When the hexagonal Zr<sub>6</sub>NiSn<sub>2</sub> (20-21) surface (P-62m) (non-spin-polarized) is calculated with DFT-r2SCAN, the E<sub>surf</sub> is 1.7 J m⁻².

We ran DFT-r2SCAN on the monoclinic SmAlGe<sub>2</sub>O<sub>7</sub> (101) surface (P2<sub>1</sub>/c) and found that its E<sub>surf</sub> is 1.1 J m⁻².

We ran DFT-r2SCAN on the hexagonal Zr<sub>2</sub>N<sub>2</sub>Se (0001) surface (P6<sub>3</sub>/mmc) and found that its E<sub>surf</sub> is 1.0 J m⁻².

We ran r²SCAN+rVV10 on the rhombohedral Ba<sub>2</sub>BiTaO<sub>6</sub> (10-14) surface (R-3) (remark: perhaps lowered by a distortion) and found that its E<sub>surf</sub> is 0.8 J m⁻².

We ran DFT-r2SCAN on the orthorhombic CaPdCu (121) surface (Imma) and found that its E<sub>surf</sub> is 1.1 J m⁻².

When the (010) surface of Mn2Al2B (Cmcm) is calculated with DFT-r2SCAN, the E<sub>surf</sub> is 1.2 J m⁻².

When the triclinic ZrZn<sub>16</sub>Ge<sub>15</sub>As<sub>8</sub>P<sub>24</sub> (1-21) surface (P1) is calculated with DFT-r2SCAN (remark: may be polar), the E<sub>surf</sub> is 0.9 J m⁻².

When the (110) surface of Be2SnGeP4 (I-4) is calculated with r²SCAN+rVV10, the E<sub>surf</sub> is 1.2 J m⁻².

We ran DFT (LDA) on the (10-12) surface of BaPdZn (P63/mmc) and found that its E<sub>surf</sub> is 0.7 J m⁻².

We ran DFT-r2SCAN on the (021) facet of orthorhombic bismuth oxysulfide (Bi<sub>2</sub>O<sub>2</sub>S) (Pnnm) and found that its E<sub>surf</sub> is 0.5 J m⁻².

When the orthorhombic ZrCuSn (112) surface (Pnma) is calculated with r²SCAN+rVV10, the E<sub>surf</sub> is 1.7 J m⁻².

We ran r²SCAN+rVV10 on the trigonal AuSn<sub>3</sub>Se<sub>2</sub> (0001) surface (P-3m1) and found that its E<sub>surf</sub> is 0.4 J m⁻².

We ran DFT-r2SCAN on the (102) surface of ZrNiGe2 (P4/nmm) and found that its E<sub>surf</sub> is 1.5 J m⁻².

We ran DFT-r2SCAN on the (001) surface of Fe5Ga (Cmmm) and found that its E<sub>surf</sub> is 2.2 J m⁻².

We ran DFT-r2SCAN on the orthorhombic Sr<sub>5</sub>Bi<sub>2</sub>O<sub>2</sub> (110) surface (Ima2) and found that its E<sub>surf</sub> is 0.6 J m⁻².

When the hexagonal Zr<sub>5</sub>Sb<sub>3</sub> (10-10) surface (P6<sub>3</sub>/mcm) is calculated with DFT-r2SCAN, the E<sub>surf</sub> is 1.2 J m⁻².